Q: What does PBE+D3(BJ) give for Hf3Te4 (space group R-3m) (-1.5% isotropic strain within the (0001) plane)?
A: The lattice parameter a is 3.686 Å, the c-axis length is 46.85 Å, the density ρ is 9.451 g cm⁻³, the mean distance to the closest neighbouring atom is 2.837 Å, the d_min(Hf–first shell) is 2.833 Å and the longest center-to-vertex distance in the Hf coordination polyhedron is 3.167 Å.